Relaxed structures from a DFT study of AlAs (F-43m); in uniaxial strain normal to (100)

They can include metastable forms, forms that only their symmetry keeps from distorting, and reference structures, such as a clean host or a free molecule. Many lattices were held, and may come from another functional.

The crystal (AlAs), relaxed in r2SCAN with its uniaxial tensile strain held at 1.2% and no other strain:
{"group": "I-4m2", "cell": {"a": 4.013, "c": 5.743}, "sites": [["Al", "2a", 0, 0, 0], ["As", "2d", 0, 0.5, 0.75]]}

The crystal (AlAs), relaxed in r2SCAN with its uniaxial tensile strain held at 3% and no other strain:
{"group": "I-4m2", "cell": {"a": 4.013, "c": 5.845}, "sites": [["Al", "2a", 0, 0, 0], ["As", "2d", 0, 0.5, 0.75]]}

The crystal (AlAs), relaxed in r2SCAN with its uniaxial tensile strain held at 6% and no other strain:
{"group": "I-4m2", "cell": {"a": 4.013, "c": 6.016}, "sites": [["Al", "2a", 0, 0, 0], ["As", "2d", 0, 0.5, 0.75]]}

The crystal (AlAs), relaxed in r2SCAN with its uniaxial tensile strain held at 9% and no other strain:
{"group": "I-4m2", "cell": {"a": 4.013, "c": 6.186}, "sites": [["Al", "2a", 0, 0, 0], ["As", "2d", 0, 0.5, 0.75]]}

The crystal (AlAs), relaxed in r2SCAN with its uniaxial tensile strain held at 12% and no other strain:
{"group": "I-4m2", "cell": {"a": 4.013, "c": 6.356}, "sites": [["Al", "2a", 0, 0, 0], ["As", "2d", 0, 0.5, 0.75]]}

The crystal (AlAs), relaxed in r2SCAN with its uniaxial tensile strain held at 15% and no other strain:
{"group": "I-4m2", "cell": {"a": 4.013, "c": 6.526}, "sites": [["Al", "2a", 0, 0, 0], ["As", "2d", 0, 0.5, 0.75]]}

The crystal (AlAs), relaxed in r2SCAN with its uniaxial tensile strain held at 18% and no other strain:
{"group": "I-4m2", "cell": {"a": 4.013, "c": 6.697}, "sites": [["Al", "2a", 0, 0, 0], ["As", "2d", 0, 0.5, 0.75]]}

The crystal (AlAs), relaxed in r2SCAN with its uniaxial tensile strain held at 21% and no other strain:
{"group": "I-4m2", "cell": {"a": 4.013, "c": 6.867}, "sites": [["Al", "2a", 0, 0, 0], ["As", "2d", 0, 0.5, 0.75]]}

The crystal (AlAs), relaxed in r2SCAN with its uniaxial tensile strain held at 24% and no other strain:
{"group": "I-4m2", "cell": {"a": 4.013, "c": 7.037}, "sites": [["Al", "2a", 0, 0, 0], ["As", "2d", 0, 0.5, 0.75]]}

The crystal (AlAs), relaxed in r2SCAN with its uniaxial tensile strain held at 27% and no other strain:
{"group": "I-4m2", "cell": {"a": 4.013, "c": 7.207}, "sites": [["Al", "2a", 0, 0, 0], ["As", "2d", 0, 0.5, 0.75]]}

The crystal (AlAs), relaxed in r2SCAN with its uniaxial tensile strain held at 30% and no other strain:
{"group": "I-4m2", "cell": {"a": 4.013, "c": 7.378}, "sites": [["Al", "2a", 0, 0, 0], ["As", "2d", 0, 0.5, 0.75]]}

The crystal (AlAs), relaxed in r2SCAN with its uniaxial tensile strain held at 33% and no other strain:
{"group": "I-4m2", "cell": {"a": 4.013, "c": 7.548}, "sites": [["Al", "2a", 0, 0, 0], ["As", "2d", 0, 0.5, 0.75]]}

The crystal (AlAs), relaxed in r2SCAN with its uniaxial tensile strain held at 36% and no other strain:
{"group": "I-4m2", "cell": {"a": 4.013, "c": 7.718}, "sites": [["Al", "2a", 0, 0, 0], ["As", "2d", 0, 0.5, 0.75]]}

The crystal (AlAs), relaxed in r2SCAN with its uniaxial tensile strain held at 39% and no other strain:
{"group": "I-4m2", "cell": {"a": 4.013, "c": 7.888}, "sites": [["Al", "2a", 0, 0, 0], ["As", "2d", 0, 0.5, 0.75]]}

The crystal (AlAs), relaxed in r2SCAN with its uniaxial tensile strain held at 42% and no other strain:
{"group": "I-4m2", "cell": {"a": 4.013, "c": 8.059}, "sites": [["Al", "2a", 0, 0, 0], ["As", "2d", 0, 0.5, 0.75]]}

The crystal (AlAs), relaxed in r2SCAN with its uniaxial tensile strain held at 45% and no other strain:
{"group": "I-4m2", "cell": {"a": 4.013, "c": 8.229}, "sites": [["Al", "2a", 0, 0, 0], ["As", "2d", 0, 0.5, 0.75]]}

The crystal (AlAs), relaxed in PBEsol with its uniaxial tensile strain held at 1.2% and no other strain:
{"group": "I-4m2", "cell": {"a": 4.013, "c": 5.743}, "sites": [["Al", "2a", 0, 0, 0], ["As", "2d", 0, 0.5, 0.75]]}

The crystal (AlAs), relaxed in PBEsol with its uniaxial tensile strain held at 3% and no other strain:
{"group": "I-4m2", "cell": {"a": 4.013, "c": 5.845}, "sites": [["Al", "2a", 0, 0, 0], ["As", "2d", 0, 0.5, 0.75]]}

The crystal (AlAs), relaxed in PBEsol with its uniaxial tensile strain held at 6% and no other strain:
{"group": "I-4m2", "cell": {"a": 4.013, "c": 6.016}, "sites": [["Al", "2a", 0, 0, 0], ["As", "2d", 0, 0.5, 0.75]]}

The crystal (AlAs), relaxed in PBEsol with its uniaxial tensile strain held at 9% and no other strain:
{"group": "I-4m2", "cell": {"a": 4.013, "c": 6.186}, "sites": [["Al", "2a", 0, 0, 0], ["As", "2d", 0, 0.5, 0.75]]}

The crystal (AlAs), relaxed in PBEsol with its uniaxial tensile strain held at 12% and no other strain:
{"group": "I-4m2", "cell": {"a": 4.013, "c": 6.356}, "sites": [["Al", "2a", 0, 0, 0], ["As", "2d", 0, 0.5, 0.75]]}

The crystal (AlAs), relaxed in PBEsol with its uniaxial tensile strain held at 15% and no other strain:
{"group": "I-4m2", "cell": {"a": 4.013, "c": 6.526}, "sites": [["Al", "2a", 0, 0, 0], ["As", "2d", 0, 0.5, 0.75]]}

The crystal (AlAs), relaxed in PBEsol with its uniaxial tensile strain held at 18% and no other strain:
{"group": "I-4m2", "cell": {"a": 4.013, "c": 6.697}, "sites": [["Al", "2a", 0, 0, 0], ["As", "2d", 0, 0.5, 0.75]]}

The crystal (AlAs), relaxed in PBEsol with its uniaxial tensile strain held at 21% and no other strain:
{"group": "I-4m2", "cell": {"a": 4.013, "c": 6.867}, "sites": [["Al", "2a", 0, 0, 0], ["As", "2d", 0, 0.5, 0.75]]}

The crystal (AlAs), relaxed in PBEsol with its uniaxial tensile strain held at 24% and no other strain:
{"group": "I-4m2", "cell": {"a": 4.013, "c": 7.037}, "sites": [["Al", "2a", 0, 0, 0], ["As", "2d", 0, 0.5, 0.75]]}

The crystal (AlAs), relaxed in PBEsol with its uniaxial tensile strain held at 27% and no other strain:
{"group": "I-4m2", "cell": {"a": 4.013, "c": 7.207}, "sites": [["Al", "2a", 0, 0, 0], ["As", "2d", 0, 0.5, 0.75]]}

The crystal (AlAs), relaxed in PBEsol with its uniaxial tensile strain held at 30% and no other strain:
{"group": "I-4m2", "cell": {"a": 4.013, "c": 7.378}, "sites": [["Al", "2a", 0, 0, 0], ["As", "2d", 0, 0.5, 0.75]]}

The crystal (AlAs), relaxed in PBEsol with its uniaxial tensile strain held at 33% and no other strain:
{"group": "I-4m2", "cell": {"a": 4.013, "c": 7.548}, "sites": [["Al", "2a", 0, 0, 0], ["As", "2d", 0, 0.5, 0.75]]}

The crystal (AlAs), relaxed in PBEsol with its uniaxial tensile strain held at 36% and no other strain:
{"group": "I-4m2", "cell": {"a": 4.013, "c": 7.718}, "sites": [["Al", "2a", 0, 0, 0], ["As", "2d", 0, 0.5, 0.75]]}

The crystal (AlAs), relaxed in PBEsol with its uniaxial tensile strain held at 39% and no other strain:
{"group": "I-4m2", "cell": {"a": 4.013, "c": 7.888}, "sites": [["Al", "2a", 0, 0, 0], ["As", "2d", 0, 0.5, 0.75]]}

The crystal (AlAs), relaxed in PBEsol with its uniaxial tensile strain held at 42% and no other strain:
{"group": "I-4m2", "cell": {"a": 4.013, "c": 8.059}, "sites": [["Al", "2a", 0, 0, 0], ["As", "2d", 0, 0.5, 0.75]]}

The crystal (AlAs), relaxed in PBEsol with its uniaxial tensile strain held at 45% and no other strain:
{"group": "I-4m2", "cell": {"a": 4.013, "c": 8.229}, "sites": [["Al", "2a", 0, 0, 0], ["As", "2d", 0, 0.5, 0.75]]}

The crystal (AlAs), relaxed in RPBE with its uniaxial tensile strain held at 1.2% and no other strain:
{"group": "I-4m2", "cell": {"a": 4.079, "c": 5.838}, "sites": [["Al", "2a", 0, 0, 0], ["As", "2d", 0, 0.5, 0.75]]}

The crystal (AlAs), relaxed in RPBE with its uniaxial tensile strain held at 3% and no other strain:
{"group": "I-4m2", "cell": {"a": 4.079, "c": 5.942}, "sites": [["Al", "2a", 0, 0, 0], ["As", "2d", 0, 0.5, 0.75]]}

The crystal (AlAs), relaxed in RPBE with its uniaxial tensile strain held at 6% and no other strain:
{"group": "I-4m2", "cell": {"a": 4.079, "c": 6.115}, "sites": [["Al", "2a", 0, 0, 0], ["As", "2d", 0, 0.5, 0.75]]}

The crystal (AlAs), relaxed in RPBE with its uniaxial tensile strain held at 9% and no other strain:
{"group": "I-4m2", "cell": {"a": 4.079, "c": 6.288}, "sites": [["Al", "2a", 0, 0, 0], ["As", "2d", 0, 0.5, 0.75]]}

The crystal (AlAs), relaxed in RPBE with its uniaxial tensile strain held at 12% and no other strain:
{"group": "I-4m2", "cell": {"a": 4.079, "c": 6.461}, "sites": [["Al", "2a", 0, 0, 0], ["As", "2d", 0, 0.5, 0.75]]}

The crystal (AlAs), relaxed in RPBE with its uniaxial tensile strain held at 15% and no other strain:
{"group": "I-4m2", "cell": {"a": 4.079, "c": 6.634}, "sites": [["Al", "2a", 0, 0, 0], ["As", "2d", 0, 0.5, 0.75]]}

The crystal (AlAs), relaxed in RPBE with its uniaxial tensile strain held at 18% and no other strain:
{"group": "I-4m2", "cell": {"a": 4.079, "c": 6.807}, "sites": [["Al", "2a", 0, 0, 0], ["As", "2d", 0, 0.5, 0.75]]}

The crystal (AlAs), relaxed in RPBE with its uniaxial tensile strain held at 21% and no other strain:
{"group": "I-4m2", "cell": {"a": 4.079, "c": 6.98}, "sites": [["Al", "2a", 0, 0, 0], ["As", "2d", 0, 0.5, 0.75]]}

The crystal (AlAs), relaxed in RPBE with its uniaxial tensile strain held at 24% and no other strain:
{"group": "I-4m2", "cell": {"a": 4.079, "c": 7.153}, "sites": [["Al", "2a", 0, 0, 0], ["As", "2d", 0, 0.5, 0.75]]}

The crystal (AlAs), relaxed in RPBE with its uniaxial tensile strain held at 27% and no other strain:
{"group": "I-4m2", "cell": {"a": 4.079, "c": 7.326}, "sites": [["Al", "2a", 0, 0, 0], ["As", "2d", 0, 0.5, 0.75]]}

The crystal (AlAs), relaxed in RPBE with its uniaxial tensile strain held at 30% and no other strain:
{"group": "I-4m2", "cell": {"a": 4.079, "c": 7.499}, "sites": [["Al", "2a", 0, 0, 0], ["As", "2d", 0, 0.5, 0.75]]}

The crystal (AlAs), relaxed in RPBE with its uniaxial tensile strain held at 33% and no other strain:
{"group": "I-4m2", "cell": {"a": 4.079, "c": 7.672}, "sites": [["Al", "2a", 0, 0, 0], ["As", "2d", 0, 0.5, 0.75]]}

The crystal (AlAs), relaxed in RPBE with its uniaxial tensile strain held at 36% and no other strain:
{"group": "I-4m2", "cell": {"a": 4.079, "c": 7.845}, "sites": [["Al", "2a", 0, 0, 0], ["As", "2d", 0, 0.5, 0.75]]}

The crystal (AlAs), relaxed in RPBE with its uniaxial tensile strain held at 39% and no other strain:
{"group": "I-4m2", "cell": {"a": 4.079, "c": 8.018}, "sites": [["Al", "2a", 0, 0, 0], ["As", "2d", 0, 0.5, 0.75]]}

The crystal (AlAs), relaxed in RPBE with its uniaxial tensile strain held at 42% and no other strain:
{"group": "I-4m2", "cell": {"a": 4.079, "c": 8.192}, "sites": [["Al", "2a", 0, 0, 0], ["As", "2d", 0, 0.5, 0.75]]}
